[HSE06 on r²SCAN geometries] melt-quenched amorphous InGaZnO4 (quench rate 270 K/ps), O atom (bonded to 2 In and 2 Ga; 3.16 Å from the defect) at an O vacancy holding one H (charge -1; as H on metal; the missing O was bonded to 2 In and 1 Ga; nearest metals Zn at 1.7 Å, In at 2.0 Å, In at 2.5 Å, Zn at 3.0 Å and Ga at 3.5 Å) (remark: such values missed their lab check; a learned potential made the glass; it may ionize in a larger cell; metals trap two of the electrons, and in HSE06 such forms are almost never as stable as charge +1): ¹⁷O QCC (C_Q) = 3.64 MHz